rhombohedral ZrTaSi2 [#166] by PET-MAD-S 1.6 (machine-learned potential) => shear modulus (Hill average) 54.79 GPa, Young's modulus (Hill average) 145.3 GPa, elastic constant C11 213.3 GPa, elastic constant C12 78.90 GPa, elastic constant C13 122.3 GPa, elastic constant C33 177.6 GPa
MgSnTe2 [P4/mmm] by PBEsol => shear modulus (Hill average) 29.53 GPa, Young's modulus (Hill average) 74.13 GPa, elastic constant C11 89.17 GPa, elastic constant C12 50.50 GPa, elastic constant C13 11.93 GPa, elastic constant C33 126.8 GPa